Computed values

HSE06 run on LiBaBO3 (space group P21/c), Zn substituting for B, 25% Zn finished: computed widest gap near the Fermi level = 3.706 eV, computed gap between filled and empty levels = 1.713 eV, net spin moment of the cell = 1 μB, largest spin moment on one atom = 0.496 μB